At the r2SCAN+U level, Mn2 O8 Pd3 in C2/m shows a gravimetric heat capacity at constant volume (298 K) of 0.438 J g⁻¹ K⁻¹.
At the r2SCAN meta-GGA level, Ag1 Al1 O4 Si1 in I-4 (remark: signs depend on the cell's orientation) shows an electronic contribution to the electro-optic coefficient r13 of 0.21 pm/V, an electronic contribution to the electro-optic coefficient r51 of 0.21 pm/V, an electronic contribution to the electro-optic coefficient r63 of -0.02 pm/V and an electronic contribution to the electro-optic coefficient r41 of -0.02 pm/V.